Compound & Symmetry & Method & E_mix (ref. NaBr and LiBr, both Fm-3m) [meV/atom] \\
\hline
sodium lithium bromide NaLiBr2 & #123 & PET-OMAD-S (machine-learned potential) & 31.65 \\